Mg3Sc4Hf (space group P4/mmm), (110) surface, 9.1 Å film | r2SCAN+SOC | N(E) within ~0.2 eV of EF 1.167 states/eV per atom